First-principles data

Formula & Symmetry & Case & Functional & Remark & Result & experiment \\
\hline
monoclinic BaHg2Si2Se7 & Pc & - & PET-MAD-S 1.6 (machine-learned potential) & - & formation energy per atom -0.71 eV per atom & - \\
cubic CaTiO3 & Pm-3m & on the lattice of CaSnO3 & GW (G0W0@LDA) & - & calculated band gap 3.02 eV & unstrained CaTiO3 (Pnma): band gap = 3.5 eV (powder) \\
monoclinic ordered Mg0.25Zn0.75O & C2/m & - & rigid-ion Morse (force field) & - & lowest zone-center optical phonon frequency (negative if imaginary) 153.3 cm^-1 & - \\
Pt2Pd2GeSi3 & Pm & -4.5% biaxial strain in the (001) plane & SCAN & - & mean density of states in a window of roughly ±0.2 eV centred on E_F 0.286 states/eV per atom & - \\
tetragonal Sn4C3Ge & P-4m2 & - & GGA-PBEsol & - & atomic volume 18.6 Å^3/atom & - \\
tetragonal GdNaInHg & P4/nmm & - & GGA-PBE & doubtful & mean density of states in a window of roughly ±0.2 eV centred on E_F 0.817 states/eV per atom; spin polarisation near the Fermi level -37.21 % & - \\
orthorhombic K2PtSeS & Pmmm & -0.8% biaxial strain in the (001) plane & LDA & without LO-TO splitting & highest-frequency Γ mode without LO–TO splitting 351 cm^-1 & - \\
cubic PbZrO3 & Pm-3m & - & HSE & - & calculated band gap 3.49 eV & - \\